{"formula": "bowieite (dirhodium trisulfide)", "xc": "r²SCAN", "cohesive energy [eV atom⁻¹]": 4.56, "expt.": "cohesive energy 4.61 eV per atom"}
{"formula": "monocalcium dialuminate", "sg": "C2/c, no. 15", "case": "single point on the r2SCAN geometry", "xc": "RPA", "cohesive energy [eV atom⁻¹]": 6.03}
{"formula": "strontium magnesium tetrafluoride", "sg": "P2_1, no. 4", "xc": "r²SCAN", "cohesive energy [eV atom⁻¹]": 5.19}
{"formula": "colquiriite-type lithium strontium hexafluoroaluminate", "xc": "r²SCAN", "cohesive energy [eV atom⁻¹]": 5.23}
{"formula": "CsCl-type ScAu", "xc": "r²SCAN", "cohesive energy [eV atom⁻¹]": 4.56}
{"formula": "Ba2EuSbO6", "sg": "Fm-3m, no. 225", "xc": "r²SCAN", "cohesive energy [eV atom⁻¹]": 5.33}
{"formula": "tetragonal barium tungsten oxide", "xc": "r²SCAN", "cohesive energy [eV atom⁻¹]": 6.44}
{"formula": "spinel zinc thiochromite", "xc": "r²SCAN", "cohesive energy [eV atom⁻¹]": 3.96}
{"formula": "A15 Zr3Au", "sg": "Pm-3n", "xc": "r²SCAN", "cohesive energy [eV atom⁻¹]": 5.47}
{"formula": "full-Heusler Ru2VGe", "xc": "r²SCAN", "cohesive energy [eV atom⁻¹]": 5.71}
{"formula": "CdI2-type titanium(IV) telluride", "xc": "r²SCAN", "cohesive energy [eV atom⁻¹]": 3.90, "expt.": "cohesive energy 3.84 eV per atom (heats of formation)"}
{"formula": "cubic gallium mononitride", "xc": "r²SCAN", "cohesive energy [eV atom⁻¹]": 4.46, "expt.": "GaN (wurtzite, P63mc): cohesive energy 4.53 eV per atom"}
{"formula": "TiAl3-type TaPd3", "xc": "r²SCAN+rVV10", "cohesive energy [eV atom⁻¹]": 5.91}
{"formula": "cadmoselite (cadmium(II) selenide)", "case": "using the r2SCAN-rVV10 relaxed structure", "xc": "RPA", "cohesive energy [eV atom⁻¹]": 2.42, "expt.": "cohesive energy 108.8 kcal/mol (atomization energy per formula unit)"}
{"formula": "disodium sulfite", "sg": "P-3, no. 147", "case": "single point on the r2SCAN geometry", "xc": "diffusion Monte Carlo", "cohesive energy [eV atom⁻¹]": 4.03, "expt.": "cohesive energy 2364 kJ/mol, or 4.0835 eV per atom (enthalpy of atomisation at 298.15 K)"}
{"formula": "cobalt triphosphide", "sg": "Im-3, no. 204", "xc": "r²SCAN", "cohesive energy [eV atom⁻¹]": 4.23}
{"formula": "GdPd", "sg": "Cmcm", "xc": "r²SCAN", "cohesive energy [eV atom⁻¹]": 4.91}
{"formula": "thorium(IV) oxide", "sg": "Fm-3m, no. 225", "xc": "r²SCAN", "cohesive energy [eV atom⁻¹]": 8.05, "expt.": "cohesive energy 7.95 eV per atom (cubic, atomization enthalpy at 298 K, thermochemical cycle)"}
{"formula": "AgPd(IO3)3", "sg": "P-1, no. 2", "xc": "r²SCAN+rVV10", "cohesive energy [eV atom⁻¹]": 3.04}
{"formula": "magnesium monoxide", "sg": "Fm-3m, no. 225", "case": "single point on the r2SCAN geometry", "xc": "diffusion Monte Carlo", "cohesive energy [eV atom⁻¹]": 5.14, "expt.": "cohesive energy 1000 kJ/mol (enthalpy of atomization)"}
{"formula": "disodium metasilicate", "sg": "Cmc2_1, no. 36", "case": "single point on the r2SCAN geometry", "xc": "RPA", "cohesive energy [eV atom⁻¹]": 4.93}
{"formula": "C15 YFe2", "sg": "Fd-3m", "xc": "r²SCAN", "cohesive energy [eV atom⁻¹]": 4.44}
{"formula": "K2ZnSn2Se6", "sg": "P4/ncc, no. 130", "xc": "r²SCAN", "cohesive energy [eV atom⁻¹]": 3.12}
{"formula": "CsCdInTe3", "sg": "C2/c, no. 15", "xc": "r²SCAN", "cohesive energy [eV atom⁻¹]": 2.65}
{"formula": "BeSO4", "sg": "I-4", "case": "on the r2SCAN structure", "xc": "AFQMC", "cohesive energy [eV atom⁻¹]": 4.92}
{"formula": "rock-salt lead monoselenide", "sg": "Fm-3m, no. 225", "xc": "r²SCAN+rVV10", "cohesive energy [eV atom⁻¹]": 3.57, "expt.": "cohesive energy 523 kJ/mol, or 2.71 eV per atom (heats of formation)"}
{"formula": "C15 ZrZn2", "sg": "Fd-3m", "xc": "r²SCAN", "cohesive energy [eV atom⁻¹]": 3.25}
{"formula": "Tl4Nb2S11", "sg": "P-1, no. 2", "xc": "r²SCAN", "cohesive energy [eV atom⁻¹]": 3.81}
{"formula": "ilmenite-type nickel titanium trioxide", "xc": "r²SCAN+rVV10", "cohesive energy [eV atom⁻¹]": 6.20}
{"formula": "half-Heusler lithium zinc phosphide", "xc": "r²SCAN+rVV10", "cohesive energy [eV atom⁻¹]": 2.93}
{"formula": "Ba3Bi2TeO9", "sg": "P-3c1, no. 165", "xc": "r²SCAN", "cohesive energy [eV atom⁻¹]": 4.65}
{"formula": "Mn7SiO12", "sg": "I4_1/acd, no. 142", "xc": "r²SCAN+rVV10", "cohesive energy [eV atom⁻¹]": 5.45}